Computed values

Within DFT (r2SCAN), monoclinic strontium yttrium silver selenide (Sr<sub>2</sub>YAgSe<sub>4</sub>) (P2/m) is found to have an energy of formation of -1.84 eV per atom.
As replacing S (As<sub>S</sub>) in orthorhombic Ag<sub>2</sub>HgSnS<sub>2</sub>Se<sub>2</sub> (Fmm2) (25% As) was studied in hybrid DFT (HSE06) (remark: doubtful), where its net spin moment of the cell equals 0.000 μB and its largest spin moment on one atom equals 0.000 μB.
Within DFT (LDA), a (0001) thin film of Ru<sub>4</sub>Co intermetallic (about 11 Å thick ({111} on the underlying cubic axes), with Ir for the outermost Ru) (remark: doubtful) is found to have a work function of 5.56 eV.
A (0001) film of Fe2Co2Ge (about 12 Å thick (on the ordered crystal's own axes), with Ni for the outermost Fe) was studied in DFT-PBEsol, where its net moment equals 1.17 μB per atom.
Within DFT-PBEsol, orthorhombic LaGa intermetallic (Cmcm) is found to have an energy of formation of -0.59 eV per atom.
tetragonal barium cobalt silicide (BaCoSi) (P4/nmm) was studied in hybrid DFT (HSE06), where its net moment equals 0.08 μB per atom.
Within GAM, tetragonal V<sub>2</sub>Ni<sub>9</sub>Ga intermetallic (P4/mmm) (remark: doubtful) is found to have a largest spin moment on one atom of 0.370 μB.
The (10-10) surface of Zr6CO2 (P-31m) (19.5 Å film) was studied in r²SCAN+rVV10 (remark: doubtful: it includes the strain energy of another functional's geometry), where its surface energy equals 1.89 J/m².